Computed values

- Co (space group P63/mmc), cleavage fracture on a (0001) plane decorated with Mg_Co substitutional defects, 4.78 Mg per nm² or 1 per 4 primitive cells of the plane, neutral cell, cut between atomic planes 1.98 Å apart: DFT-PBEsol unrelaxed separation energy at an opening displacement of 2.2 Å 4.277 J/m², energy per unit area to pull the two halves far apart without relaxation 4.637 J/m²
- Cu (space group Fm-3m), cleavage through a sheet of Zr on Cu sites in the (111) plane, 4.52 Zr per nm² or 1 per 4 primitive cells of the plane, neutral cell, cut between atomic planes 2.06 Å apart: DFT (r2SCAN) unrelaxed separation energy at an opening displacement of 2.2 Å 2.581 J/m², energy per unit area to pull the two halves far apart without relaxation 2.830 J/m²
- Al (space group Fm-3m), cleavage along a (111) plane decorated with O interstitials, 3.63 O per nm² or 1 per 4 primitive cells of the plane, neutral cell, cut between atomic planes 2.30 Å apart: DFT (r2SCAN) unrelaxed separation energy at an opening displacement of 0.25 Å 0.148 J/m², unrelaxed separation energy at an opening displacement of 0.36 Å 0.259 J/m², unrelaxed separation energy at an opening displacement of 0.45 Å 0.352 J/m², unrelaxed separation energy at an opening displacement of 0.65 Å 0.538 J/m², unrelaxed separation energy at an opening displacement of 0.9 Å 0.722 J/m², unrelaxed separation energy at an opening displacement of 1.4 Å 0.973 J/m²
- Ru (space group P63/mmc), cleavage through a sheet of Mg on Ru sites in the (0001) plane, 3.95 Mg per nm² or 1 per 4 primitive cells of the plane, neutral cell, cut between atomic planes 2.13 Å apart: DFT (r2SCAN) unrelaxed separation energy at an opening displacement of 2.2 Å 4.706 J/m², energy per unit area to pull the two halves far apart without relaxation 5.174 J/m²